Simulation summary

We ran HISS on an arsenic-site vacancy adjacent to a gallium-on-arsenic antisite (V_As–Ga_As) in GaAs (gallium arsenide) (net magnetization 0 μB (q = +1), 1 μB (q = 0), metastable geometry for q = 0) and found that its ΔQ in the one-dimensional configuration coordinate diagram (+1/0) is 6.81 amu^½ Å and its maximum ionic displacement between the +1 and 0 charge states is 0.57 angstrom. When a gallium-site vacancy adjacent to an indium-for-gallium substitution (V_Ga–In_Ga) in GaN (gallium nitride) (total magnetization (μB): 1 for q = -2, 0 for q = -3) is calculated with DD-r2SCAN, the ΔQ in the one-dimensional configuration coordinate diagram (-2/-3) is 1.72 amu^½ Å and the maximum ionic displacement between the -2 and -3 charge states is 0.09 angstrom. When fluorine in an interstitial position adjacent to an aluminum-for-silicon substitution (F_i–Al_Si) in 4H-SiC (space group P63mc) (at the h site of Si, total magnetic moment 1 μ_B for q = -1 and 0 μ_B for q = -2) is calculated with r2SCAN (remark: one charge is never the lowest (negative U); the pair isn't bound at some charges), the ΔQ in the one-dimensional configuration coordinate diagram (-1/-2) is 1.73 amu^½ Å and the maximum ionic displacement between the -1 and -2 charge states is 0.23 angstrom. When the silicon self-interstitial adjacent to substitutional antimony (Si_i–Sb_Si) in Si (total magnetization (μB): 1 for q = +2, 0 for q = +1) is calculated with DD-r2SCAN (remark: it has rearranged away from the named sites; the pair isn't bound at some charges), the ΔQ in the one-dimensional configuration coordinate diagram (+2/+1) is 2.05 amu^½ Å and the maximum ionic displacement between the +2 and +1 charge states is 0.31 angstrom.